As$_2$BaMg$_4$Sn (R-3m) / vdW-DF-cx / density 3.97 g/cm³ / energy above competing phases 18 meV/atom
AcSTe$_2$ (Cmcm) / r2SCAN+rVV10 / density 7.03 g/cm³ / energy above competing phases -33 meV/atom / cohesive energy 4.48 eV/atom / states at Fermi level 0.16 per eV per atom